Simulation summary

* ZnGaInO4 (P2/m), N interstitial, Ga and Zn ordered in rows, charge 0, spin 1/2, about Cs symmetry, nucleus: In with 5 O at 2.16 to 2.19 Å and 1 N at 2.18 Å, 2.18 Å from the atom with the most spin: DD-PBE0 on HSE06 geometries e²Qq/h of ¹¹⁵In 125 MHz, Voronoi atomic spin population ρ -0.003 electrons
* bixbyite In2O3 (Ia-3), Br substitutional on O, charge +2, spin 1/2, about C1 symmetry, nucleus: In with 5 O at 2.06 to 2.22 Å and 1 Br at 2.97 Å, 5.12 Å from the atom with the most spin: PBEsol on HSE06 geometries e²Qq/h of ¹¹⁵In 147 MHz, Voronoi atomic spin population ρ 0.006 electrons